Q: What does r2SCAN give for V_O defect in amorphous Ga-Zn oxide, Ga/Zn = 1/5 (N = 150 atoms, sample 3, E_F − E_CBM = 0, with respect to ½O2) (remark: a learned potential made the glass; not checked against measurements)?
A: The formation plus migration energy for long-range diffusion, from the lowest-energy site, charge state +2 is 4.27 eV.

Q: What does DD-PBE0 give for V_O defect in amorphous In-Ga oxide, In/Ga = 3/1 (N = 180 atoms, sample 3, E_F − E_CBM = 0, with respect to ½O2) (remark: a learned potential made the glass; not checked against measurements)?
A: The formation plus migration energy for long-range diffusion, from the lowest-energy site, charge state +2 is 3.64 eV.

Task: estimate the HSE06 (relaxed in HSE06) result for an O vacancy in amorphous InGaZnO4 of low density (5.24 g/cm³) (168-atom sample no. 5, Fermi level at the conduction band minimum, against ½O2) (remark: a learned potential made the glass; not checked against measurements; the highest saddle's energy is only estimated; corrected for the glass's own relaxation).
Answer: formation plus migration energy for long-range diffusion, from the lowest-energy site, charge state +2 4.24 eV

Q: What does HSE06 (relaxed in HSE06) give for hydrogen interstitial defect in amorphous In-Ga-Zn oxide of metal composition In:Ga:Zn = 2:3:1 (N = 174 atoms, sample 6, E_F − E_CBM = 0, with respect to ½H2) (remark: a learned potential made the glass; the activation energy is too high, to judge by measurements)?
A: The formation plus migration energy for long-range diffusion, from the lowest-energy site, charge state +1 is 0.49 eV.

Q: What does r2SCAN give for H interstitial in amorphous Ga-Zn-O (Ga:Zn = 5:1) (N = 174 atoms, sample 7, E_F − E_CBM = 0, with respect to ½H2) (remark: a learned potential made the glass; the activation energy is too high, to judge by measurements)?
A: The formation plus migration energy for long-range diffusion, from the lowest-energy site, charge state +1 is 0.83 eV.

Q: What does r2SCAN give for hydrogen interstitial defect in amorphous In-Ga-Zn oxide of metal composition In:Ga:Zn = 3:2:1 (N = 174 atoms, sample 4, E_F − E_CBM = 0, with respect to ½H2) (remark: a learned potential made the glass; the activation energy is too high, to judge by measurements)?
A: The formation plus migration energy for long-range diffusion, from the lowest-energy site, charge state +1 is -0.20 eV.

Q: What does DD-PBE0 give for O-site vacancy in amorphous quaternary In–Ga–Zn–O, In:Ga:Zn = 3:1:1 (mean across samples, E_F at CBM, reservoir ½O2) (remark: a learned potential made the glass; not checked against measurements)?
A: The formation plus migration energy for long-range diffusion, from the lowest-energy site, charge state +2 is 3.71 eV.

Task: estimate the r2SCAN result for O-site vacancy in amorphous quaternary In–Ga–Zn–O, In:Ga:Zn = 10:1:1 (N = 177 atoms, sample 1, E_F − E_CBM = 0, with respect to ½O2) (remark: a learned potential made the glass; not checked against measurements).
Answer: formation plus migration energy for long-range diffusion, from the lowest-energy site, charge state +2 2.59 eV

Q: What does HISS give for H interstitial in amorphous In-Zn-O (In:Zn = 1:5) (N = 150 atoms, sample 3, E_F − E_CBM = 0, with respect to ½H2) (remark: a learned potential made the glass; the activation energy is too high, to judge by measurements)?
A: The formation plus migration energy for long-range diffusion, from the lowest-energy site, charge state +1 is 0.46 eV.

Task: estimate the DD-PBE0 result for hydrogen interstitial defect in amorphous In-Ga-Zn oxide of metal composition In:Ga:Zn = 5:1:6 (N = 162 atoms, sample 2, E_F − E_CBM = 0, with respect to ½H2) (remark: a learned potential made the glass; the activation energy is too high, to judge by measurements).
Answer: formation plus migration energy for long-range diffusion, from the lowest-energy site, charge state +1 0.23 eV

Q: What does r2SCAN give for an O vacancy in amorphous In-Ga oxide (In:Ga = 1:2) (mean over samples, Fermi level at the conduction band minimum, against ½O2) (remark: a learned potential made the glass; not checked against measurements)?
A: The formation plus migration energy for long-range diffusion, from the lowest-energy site, charge state +2 is 3.59 eV.

Q: What does r2SCAN give for interstitial H in amorphous Ga-Zn oxide (Ga:Zn = 2:1) (168-atom sample no. 7, Fermi level at the conduction band minimum, against ½H2) (remark: a learned potential made the glass; the activation energy is too high, to judge by measurements)?
A: The formation plus migration energy for long-range diffusion, from the lowest-energy site, charge state +1 is 0.68 eV.